Simulation summary

At the r²SCAN level, LaRh2B2N (I4/mmm) shows an Im ε_inter at ħω = 0.5 eV of 3.2, an Im ε_inter at ħω = 0.75 eV of 4.9, an Im ε_inter at ħω = 1 eV of 4.8, an Im ε_inter at ħω = 1.25 eV of 5.4, an Im ε_inter at ħω = 1.5 eV of 11 and an Im ε_inter at ħω = 2 eV of 17.